Compound	Symmetry	Case	Functional	Remark	Result
AuAg$_5$Zn$_6$	P$\bar{1}$, no. 2	neutral vacancy on the Zn sublattice (VZn) (12-fold site), cell size N$_{atoms}$ = 24	PBEsol	doubtful: a label or description may not fit the structure that was computed	mean radial displacement of the defect's first coordination shell (positive outward) -0.047 Å
Pt$_2$Au$_2$Cu$_3$	P$\bar{1}$, no. 2	neutral Pt-on-Cu antisite defect (PtCu) (next to 4 Au, 6 Cu and 2 Pt), cell size N$_{atoms}$ = 28	r²SCAN	-	mean radial displacement of the defect's first coordination shell (positive outward) 0.021 Å; maximum atomic displacement in the host lattice 0.088 Å
Cr$_3$WMo$_2$C$_6$	P3m1, no. 156	neutral vacancy on the Mo sublattice (VMo) (site 1 of 2), cell size N$_{atoms}$ = 48	r²SCAN	-	mean radial displacement of the defect's first coordination shell (positive outward) 0.068 Å; maximum atomic displacement in the host lattice 0.123 Å
Ga$_3$Al$_2$B$_3$P$_8$	P222, no. 16	neutral Al-on-B antisite defect (AlB) (site 1 of 3), cell size N$_{atoms}$ = 32	r²SCAN	-	mean radial displacement of the defect's first coordination shell (positive outward) 0.226 Å; maximum atomic displacement in the host lattice 0.228 Å